At the r2SCAN+rVV10 level, a shorted capacitor of polar (Pca21) Hf0.5Zr0.5O2 (001) between O-ended RuO2(100) electrodes (8 cation planes thick, ordered alloy, rutile RuO2 strained to fit the film, abrupt single-domain model, polarization counted from cubic fluorite, with 1/2 O added and 1/2 H added for each outermost cation at its top interface, polarized toward the top interface, planes counted from the interface that the polarization points away from) (remark: not checked against measurements) shows an out-of-plane polar displacement of cations relative to anions in cation layer 8 of 0.35 Å.